Simulation summary

W(NtBu)2(NMe2)2 adsorbed on bare Pt(111) (intact molecule, surface coverage 0.60 nm^-2) was studied in vdW-DF2 (remark: the same calculation in r2SCAN+rVV10 missed its lab check), where its adsorption energy (negative if bound) equals -1.92 eV. Within r²SCAN+rVV10, EtSH adsorbed on hydroxylated monoclinic ZrO2(001), with 7.5 bridging OH per nm² (intact molecule, surface coverage 0.93 nm^-2) (remark: not checked against measurements) is found to have an adsorption energy (negative if bound) of -0.89 eV.